First-principles data

HSE06 ΔSCF on r2SCAN geometries run on diamond-cubic Ge [Fd-3m, No. 227], interstitial germanium, at the measured lattice, charge +2, atom: Ge with 10 Ge at 2.60 to 2.91 Å, part of the defect (remark: such values missed their lab check; one k-point can split like atoms by about 0.3 eV) finished: change in germanium 2p binding energy from its perfect-crystal value = 1.43 eV